First-principles data

Calculations on the (110) surface of Ag7Al3 (Pmm2) (9.4 Å film) with DFT (r2SCAN) yield a density of states within about 0.2 eV of the Fermi level of 0.298 states/eV per atom.

With hybrid DFT (HSE06), we obtain for a (112̄0) slab of hexagonal Ta₄ZnGaC₂ (P6̄m2, #187) (7.7 Å thin film) a density of states within about 0.2 eV of the Fermi level of 0.344 states/eV per atom.

Calculations on a (101) slab of tetragonal Ta₄CoSi (P4/mcc, #124) (5.8 Å thin film) with DFT (r2SCAN) yield a density of states within about 0.2 eV of the Fermi level of 0.844 states/eV per atom.

With DFT (r2SCAN), we obtain for a (110) slab of tetragonal Cu₈Sn (I4/mmm, #139) (11.0 Å thin film) a density of states within about 0.2 eV of the Fermi level of 0.318 states/eV per atom.

With DFT (r2SCAN), we obtain for a (110) slab of orthorhombic Mg₂Y₃Au₂AgIn (Amm2, #38) (3.8 Å thin film) a density of states within about 0.2 eV of the Fermi level of 1.003 states/eV per atom.

With DFT-PBEsol, we obtain for a (101̄0) slab of hexagonal Sc₂Co₃Si (P6₃/mmc, #194) (12.9 Å thin film) a density of states within about 0.2 eV of the Fermi level of 1.006 states/eV per atom.

With HISS, we obtain for the (101) surface of Ti3Sb (I4/mcm) (11.6 Å film) a density of states within about 0.2 eV of the Fermi level of 0.436 states/eV per atom.

Calculations on a (100) slab of tetragonal MgNiSi (P4/nmm, #129) (7.7 Å thin film) with DFT-PBEsol yield a density of states within about 0.2 eV of the Fermi level of 0.451 states/eV per atom.